| Formula | Space group | Functional | Mean atomic volume [Å^3/atom] |
|---|---|---|---|
| CdCsNaTe₂ | I4̄m2, no. 119 | DFT (PBEsol) | 35 |
| AlAs₆In₅ | P3m1, no. 156 | r²SCAN+rVV10 | 27 |